First-principles data

compound & functional & remark & activation barrier from the adsorbed reactant [eV] \\
\hline
NHCHCHN* → NCHCHN* + H* on Al/Ni-terminated NiAl(110) & rev-vdW-DF2 & this method missed its lab check & 1.08 \\
splitting of surface-bound PO into adsorbed oxygen and phosphorus atoms on Al/Sc-terminated Al₃Sc(111) & r2SCAN+rVV10//rev-vdW-DF2 & the same calculation in rev-vdW-DF2 missed its lab check; the saddle has no imaginary mode on a rigid slab & 0.31 \\
splitting of surface-bound Si₂H₆ into 2 surface-bound SiH₃ fragments on silicon-terminated NiSi₂(111) & RPBE//rev-vdW-DF2 & a lower path, on which other bonds change too, may exist; the reactant is unbound in this method, so this means little & 1.07 \\
CH₂CH* → CH₂C* + H* on Al/Ir-terminated IrAl(110) & optB88-vdW//rev-vdW-DF2 & the same calculation in rev-vdW-DF2 missed its lab check & 0.52 \\
reaction Si(CH3)(OCH(CH2N(CH3)2)(CH3))* → SiOCH(CH2N(CH3)2)(CH3)* + CH3* on Ni(111) & rev-vdW-DF2 & this method missed its lab check & 1.00 \\
reaction Si2* → 2 Si* on Si-terminated TaSi2(10-12) & rev-vdW-DF2 & this method missed its lab check; the surface itself rearranges; the saddle has no imaginary mode on a rigid slab & 0.72 \\
reaction Ti(N(CH3)2)2(NH2)Cl2* → Ti(N(CH3)2)2(NH)Cl2* + H* on N/Ti-terminated TiN(100) & RPBE//rev-vdW-DF2 & - & 1.25 \\
loss of one H atom from adsorbed CH₃N(CH)CH₂ to the Ir(111) surface, leaving CH₃N(C)CH₂* and H* & r2SCAN+rVV10//rev-vdW-DF2 & the same calculation in rev-vdW-DF2 missed its lab check & 0.65 \\